At the ωB97M-V without VV10//ωB97X-D3(BJ) level, gaseous SbCl2(NEt2) (name: dichloro(diethylamido)antimony) (remark: not checked against measurements) shows an average static electronic dipole polarizability of 18.9 Å^3. At the ωB97M-V without VV10//ωB97X-D3(BJ) level, gaseous ZrCl3(hmds) (name: (bis(trimethylsilyl)amido)trichlorozirconium) (remark: not checked against measurements) shows an average static electronic dipole polarizability of 30.9 Å^3.